{"compound": "Y-doped monoclinic Hf0.5Zr0.5O2 (P21/c) with 6.25% of cation sites doped, charge-compensating O vacancies on 1.56% of O sites and uncompensated O vacancies on a further 1.56%", "system": "zero external stress, random alloy modelled by one Hf15Zr15Y2O62 SQS", "method": "PBEsol", "remark": "not checked against measurements; only r2SCAN+rVV10 found the lowest electronic state", "mean static permittivity (at fixed strain)": 20.2, "mean optical permittivity": 5.43, "lowest principal static permittivity (at fixed strain)": 18.4, "middle principal static permittivity (at fixed strain)": 20.5, "highest principal static permittivity (at fixed strain)": 21.7}
{"compound": "tetragonal (P42/nmc) ZrO2 with N on 3.12% of the anion sites and compensating vacancies on 1.56% of the O sites", "system": "clamped to the polar phase's (111) plane at -2% biaxial strain, in its own lowest orientation, Zr32O61N2 cell", "method": "PBEsol", "remark": "the same calculation in r2SCAN+rVV10 missed its lab check; the tetragonal cell is distorted, and is tetragonal only on average", "mean static permittivity (at fixed strain)": 46.2, "static permittivity normal to the film (at fixed strain, with its fourfold axis at about 55° to the film's normal)": 62.7, "lowest principal static permittivity (at fixed strain)": 21.2, "middle principal static permittivity (at fixed strain)": 38.1, "highest principal static permittivity (at fixed strain)": 79.2}